Computed values

| Crystal | Space group | System | Theory | Remark | Mean electron effective mass [m_e] |
|---|---|---|---|---|---|
| C5H5ClIN | P21/m | under uniaxial strain of -2.25% in the [001] direction | r2SCAN+D4 | doubtful | 2.85 |